Computed values

According to DFT (PBEsol), a neutral antimony monovacancy (V_Sb) (site 2 of 2) in ordered Sb₂Se₁.₅Te₁.₅ (P1̄) (cell size N_atoms = 30) has an average outward relaxation of the first-neighbor shell around the defect of 0.073 Å and a maximum host-atom displacement of 0.428 Å. At the DFT (PBEsol) level, ordered Al₀.₃₇₅In₀.₆₂₅P₀.₂₅As₀.₂₅Sb₀.₅ (Cm) shows a mean separation ⟨d⟩ between indium and its 4 closest neighbors of 2.692 Å and a mean separation ⟨d⟩ between aluminum and its 4 closest neighbors of 2.569 Å. At the DFT (LDA) level, a neutral niobium monovacancy (V_Nb) in ordered Ta₀.₅Nb₀.₅Al₃ (P4/mmm) (cell size N_atoms = 32) shows an average DOS within approximately ±0.4 eV of the Fermi level of 0.256 states/eV per atom. At the DFT (r2SCAN) level, ordered AlAs₀.₂₅P₀.₇₅ (Cm) (remark: doubtful: it includes the strain energy of another functional's geometry) shows an energy relative to the composition-weighted average of AlAs and AlP in their P63mc forms of 5.604 meV per atom. According to MS2, a neutral interstitial fluorine atom (Fᵢ) in Al₂S₃ (aluminum sulfide) (R3̄c) (supercell size: 30 atoms, chemical potential limit: Al-rich) (remark: doubtful: it includes the strain energy of another functional's geometry) has a formation energy E_f of 0.26 eV. According to DFT (PBE), a (112̄0)-oriented PtCoO₂ surface (R3̄m) (4.3-Å-thick slab) has an average distance from each atom to its closest neighbor of 1.888 Å, a z_max − z_min of the slab's atomic positions of 2.824 Å and a smallest interatomic separation of 1.849 Å. According to DFT (PBEsol), CdZnGeO₄ (Pmma) has a volume of 11.8 Å^3/atom. According to DFT (PBEsol), Ta4MoWC2N4 (Cm) has a heat of formation of -0.78 eV/atom. According to DFT (PBE), a (112̄0)-oriented HfMoN₂ surface (P6̄m2) (7.3-Å-thick slab) has a work function Φ of 3.64 eV. According to DFT (PBE), Ga₅PN₂As₂ (Cm) has an average DOS within approximately ±0.4 eV of the Fermi level of 0.091 states/eV per atom and an energy relative to the composition-weighted average of Ga₅P₃As₂ and Ga₅N₃As₂ in their R3m forms of 76.10 meV per atom. According to DFT (PBE), LuNbO₄ (lutetium niobate) (I4₁/amd) has a calculated E_gap of 3.98 eV. At the DFT (LDA) level, the (001) surface of MnMoO4 (P2/c) (7.1 Å film) (remark: not the ground state) shows an average distance from each atom to its closest neighbor of 1.842 Å, a z_max − z_min of the slab's atomic positions of 6.241 Å and a smallest interatomic separation of 1.797 Å.